compound  space group  case  method  workfunction [eV]
TbZnSn  P63/mmc  (10-14) surface, ending in Zn over Sn  r2SCAN  4.15
TbNi4Au  F-43m  (111) surface, ending in Tb over Ni  r2SCAN  2.91